Au2Rh6Ta [Immm, No. 71] / PET-MAD-S 1.6 (machine-learned potential) (remark: without LO-TO splitting) / ω_max(Γ): 216 cm⁻¹
C8H10N2O3 [Cc, No. 9] / r2SCAN+D3(BJ) (remark: without LO-TO splitting) / ω_max(Γ): 3276 cm⁻¹